DFT results

[DD-PBE0 on HSE06 geometries] wurtzite GaN, Li_{Ga} center, q = +1, S = 3/2, approximate Cs symmetry (remark: a lower, rearranged state exists; the ground state is unsure): net spin on all the Ga atoms = -0.07 electrons, net spin on all the Li atoms = 0.10 electrons, net spin on all the N atoms = 2.97 electrons
[HSE] InGaZnO₄ [P2/m], Oᵢ-Si_{Ga} pair, Ga and Zn arranged in rows, defect charge 0, total spin 1/2, approximate point group C1 (remark: this charge is never the stable one): net spin on all the Ga atoms = 0.00 electrons, net spin on all the In atoms = 0.00 electrons, net spin on all the O atoms = 1.01 electrons, net spin on all the Si atoms = -0.01 electrons, net spin on all the Zn atoms = 0.01 electrons